Computed values

crystal & symmetry & theory & result \\
\hline
rhombohedral Tl₃AsO₃ & No. 160 & DFT-HSE06 & computed energy gap 1.83 eV \\
rhombohedral Mo₃NbO₁₁ & No. 160 & DFT-r2SCAN & crystallographic density Dx 3.98 g/cm³; formation energy with respect to competing phases 43 meV per atom; cohesive energy Ec 5.88 eV/atom; electronic density of states at the Fermi level N(EF) 0.11 per eV per atom \\